r2SCAN+D4 predicts that AlLi4H3O2 (P-3m1) has a net moment of 0.00 μB/atom.